{"compound": "Mg₈Cu₂AlZn", "space_group": "P422, No. 89", "method": "PET-OMat-S (machine-learned potential)", "volume [Å³/atom]": 19.2}
{"compound": "Ga₄Al₂P₃As₃", "space_group": "P4̄m2, No. 115", "system": "[100] axis strained uniaxially by +4.5%", "method": "r2SCAN+D4", "remark": "without LO-TO splitting", "highest zone-center phonon [cm-1]": 430}